DFT results

Task: estimate the hybrid DFT (HSE06) result for SnTaNbO6 [Cm, no. 8].
Answer: computed energy band gap 3.1 eV

Task: estimate the r2SCAN+rVV10 result for the (11-22) surface of ZnTe [P63mc].
Answer: surface energy γ 0.5 J/m²
Experiment gives ZnTe (F-43m) a surface energy of 0.56 J/m² ((110) face, fracture energy, fracture experiments).